cyclic C(C(CH₂)(CH₃))CH(O)CHC(CH₂)CHCH adsorbed on Ru(0001) by rev-vdW-DF2 → shortest adsorbate-to-substrate C–Ru bond distance 2.15 Å, shortest adsorbate-to-substrate H–Ru bond distance 1.96 Å, shortest adsorbate-to-substrate O–Ru bond distance 1.99 Å, largest C-C bond length inside the adsorbate 1.54 Å, adsorbate C–H bond length 1.15 Å, adsorbate C–O bond length 1.42 Å